compound; space group; system; method; remark; result
AlMo3C2 MAX phase; -; -; PET-OMat-S (machine-learned potential); without LO-TO splitting; ω_max(Γ) 624 cm⁻¹
SnCdAg2Te4; I-42m, no. 121; -; M11; -; "strong-absorption edge at α = 10 × 10⁴ cm⁻¹ 4.615 eV; spectral reflectance at 589 nm 16.42 %; refractive index at a wavelength of 589 nm 2.363; extinction coefficient at 589 nm 0.000; refractive index at a wavelength of 193 nm 2.515; extinction coefficient at 193 nm 0.861"
SnHgSrBa; F-43m, no. 216; -; DFT (r2SCAN); -; volume 35.2 Å³/atom
NbMoCo; Cm; Cm order; hybrid DFT (HSE06); doubtful: it includes the strain energy of another functional's geometry; ΔE_f 0.43 eV/atom